Task: estimate the HSE result for Al1 Ga1 Se3 in P31c.
Answer: calculated band gap 2.2 eV

Task: estimate the HSE result for Ba1 Bi1 K1 O6 Sn1 in F-43m.
Answer: calculated band gap 0.0 eV

Task: estimate the HSE result for Rb2LiSc5Ta2W6O32 in P2.
Answer: calculated band gap 4.8 eV

Q: What does r2SCAN+rVV10 give for Bi1 O8 Sb1 Sc2 in P2/c?
A: The calculated band gap is 2.1 eV.